Calculated properties

pre-reactive complex for the protonolysis reaction Al(CH<sub>3</sub>O)<sub>2</sub>F + CH<sub>3</sub>OH → Al(CH<sub>3</sub>O)<sub>3</sub> + HF in the gas phase, 2S+1 = 1 by ωB97X-D3(BJ) => H-F internuclear distance for the bond formed in going from reactants to products 3.28 Å, MBO(H–F) for the bond formed during the reaction 0.00